{"formula": "Ru3Ag/amorphous SiO2 interface", "xc": "r2SCAN", "remark": "a learned potential made the glass", "effective work function [eV]": 3.98, "work function of the parted electrode [eV]": 4.14, "unrelaxed work of separation [J/m²]": 0.391}